## zircon (O4SiZr), vacancy–vacancy defect pair (V_O–V_O), charge -1, spin 1/2, about C2 symmetry, nucleus: O with 1 Si at 1.63 Å and 2 Zr at 2.14 to 2.27 Å, 4.03 Å from the atom with the most spin, mean of 2 alike
HSE06 results
remark: this charge is never the stable one
smallest-magnitude principal value of the ¹⁷O hyperfine tensor: -1.72 MHz
¹⁷O HFC principal value A_ii (second largest in magnitude): -1.75 MHz
principal component of A(¹⁷O) with the largest absolute value: -2.79 MHz
core contribution to the ¹⁷O Fermi contact term: 0.12 MHz

## HfO4Zr (No. 7), titanium–magnesium defect pair (Ti_Hf–Mg_Hf), polar orthorhombic phase, Hf and Zr in alternate (001) planes, charge -1, spin 1/2, about C1 symmetry, nucleus: O with 1 Ti at 1.78 Å, 1 Zr at 2.22 Å and 1 Mg at 2.34 Å, 2.71 Å from the atom with the most spin
HSE06 results
remark: this charge is never the stable one
smallest-magnitude principal value of the ¹⁷O hyperfine tensor: -0.71 MHz
¹⁷O HFC principal value A_ii (second largest in magnitude): -0.88 MHz
principal component of A(¹⁷O) with the largest absolute value: -13.8 MHz
core contribution to the ¹⁷O Fermi contact term: 3.46 MHz

## monoclinic HfO2 (P21/c), Lu on Hf's site next to S on O's site, charge 0, spin 1/2, on the O site with 3 Hf at a mean 2.08 Å, about C1 symmetry, nucleus: O with 2 Hf at 2.02 to 2.08 Å and 1 Lu at 2.17 Å, 3.06 Å from the atom with the most spin
HSE06 results
remark: this charge is never the stable one
smallest-magnitude principal value of the ¹⁷O hyperfine tensor: -2.92 MHz
¹⁷O HFC principal value A_ii (second largest in magnitude): -2.98 MHz
principal component of A(¹⁷O) with the largest absolute value: -12.3 MHz
core contribution to the ¹⁷O Fermi contact term: 2.36 MHz

## alpha-quartz O2Si, cadmium substitutional on silicon (Cd_Si), charge +2, spin 2, about C2 symmetry, nucleus: O with 2 Si at 1.59 to 1.64 Å, 2.48 Å from the atom with the most spin, mean of 2 alike
HSE06 results
remark: a lower, rearranged state exists; the ground state is unsure
smallest-magnitude principal value of the ¹⁷O hyperfine tensor: 2.49 MHz
¹⁷O HFC principal value A_ii (second largest in magnitude): 2.55 MHz
principal component of A(¹⁷O) with the largest absolute value: -6.71 MHz
core contribution to the ¹⁷O Fermi contact term: 2.50 MHz

## rutile GeO2 (No. 136), iron substitutional on germanium (Fe_Ge), charge +1, spin 3/2, about D2h symmetry, nucleus: O with 3 Ge at 1.87 to 1.90 Å, 3.44 Å from the atom with the most spin, mean of 4 alike
HSE06 results
smallest-magnitude principal value of the ¹⁷O hyperfine tensor: -1.08 MHz
¹⁷O HFC principal value A_ii (second largest in magnitude): -1.19 MHz
principal component of A(¹⁷O) with the largest absolute value: -2.82 MHz
core contribution to the ¹⁷O Fermi contact term: 0.37 MHz

## m-O2Zr, yttrium–tantalum defect pair (Y_Zr–Ta_Zr), charge +1, spin 1/2, about C1 symmetry, nucleus: O with 3 Zr at 2.07 to 2.18 Å, 2.68 Å from the atom with the most spin
HSE06 results
smallest-magnitude principal value of the ¹⁷O hyperfine tensor: 0.44 MHz
¹⁷O HFC principal value A_ii (second largest in magnitude): 0.60 MHz
principal component of A(¹⁷O) with the largest absolute value: -30.7 MHz
core contribution to the ¹⁷O Fermi contact term: 8.78 MHz

## hexagonal La2O3 (No. 164), zirconium–hafnium defect pair (Zr_La–Hf_La), charge +1, spin 1/2, about Cs symmetry, nucleus: O with 1 Zr at 2.07 Å and 3 La at 2.40 to 2.44 Å, 2.07 Å from the atom with the most spin, mean of 2 alike
HSE06 results
remark: this charge is never the stable one
smallest-magnitude principal value of the ¹⁷O hyperfine tensor: 1.35 MHz
¹⁷O HFC principal value A_ii (second largest in magnitude): 1.69 MHz
principal component of A(¹⁷O) with the largest absolute value: -12.3 MHz
core contribution to the ¹⁷O Fermi contact term: 3.16 MHz

## α-Al2O3 (R-3c), F on O's site next to Zn on Al's site, charge -1, spin 1/2, about C1 symmetry, nucleus: O with 3 Al at 1.81 to 1.90 Å and 1 Zn at 1.93 Å, 1.93 Å from the atom with the most spin
HSE06 results
remark: this charge is never the stable one
smallest-magnitude principal value of the ¹⁷O hyperfine tensor: -62.0 MHz
¹⁷O HFC principal value A_ii (second largest in magnitude): -62.1 MHz
principal component of A(¹⁷O) with the largest absolute value: -81.1 MHz
core contribution to the ¹⁷O Fermi contact term: 4.04 MHz